Calculated properties

Crystal  Symmetry  Method  Mean electronic relative permittivity  Long-wavelength refractive index (mean over directions)  Birefringence (extraordinary less ordinary index)
tetragonal SrGaAlS4  P4/nbm  r2SCAN meta-GGA  4.465  2.113  0.142